monoclinic Mn(H₂PO₄)₂·2H₂O (No. 14), (100) surface plane, terminated by 2 H (out of H₂O), with a half-occupied layer of O, H, O (out of H₂O) and HO₂ beneath, from the bulk band edges; r2SCAN+U+rVV10; conduction band minimum below the vacuum level 1.26 eV